Calculated properties

rev-vdW-DF2//r²SCAN+rVV10 predicts that SF6 on 4H-SiC(0001) terminated by one H atom per surface Si atom (molecularly adsorbed at 1.02 per nm²) (remark: not checked against measurements) has an adsorption energy E_ads (negative = exothermic) of -0.15 eV. r²SCAN+rVV10 gives atomic O adsorbed on bare tetragonal SrTiO3(001), SrO-ended (0.83/nm² coverage) (remark: not checked against measurements; the real surface's reconstruction is left out) an adsorption energy E_ads (negative = exothermic) of -2.99 eV and a ΔE_ads relative to ½ O2(g) of -0.16 eV.